| formula | functional | remark | result |
|---|---|---|---|
| one Cu atom on free-standing monolayer h-BN with a single B vacancy, at 4% biaxial tension | RPBE on r²SCAN+rVV10 geometries | not checked against measurements; leaving the opening costs more | penetration barrier through the sheet from the landing site 0.39 eV |
| single Sn atom on freestanding 1H-WS2 monolayer with two adjacent S vacancies in the top S layer | r²SCAN+rVV10 | not checked against measurements; assumes that the spin changes freely | out-of-plane diffusion barrier across the sheet from the top side, from the landing site 5.75 eV; crossing barrier from the lower face to the upper face, with the landed adatom as initial state 3.99 eV |
| Mn single atom on free-standing graphene with a V_C defect whose 3 nearest-neighbour atoms are substituted by N | r²SCAN+rVV10 | not checked against measurements; assumes that the spin changes freely; leaving the opening costs more | penetration barrier through the sheet from the landing site 2.46 eV |
| isolated Zr atom on a suspended pristine 1T-ZrS2 monolayer | RPBE on r²SCAN+rVV10 geometries | not checked against measurements | penetration barrier through the sheet from the landing site 2.16 eV |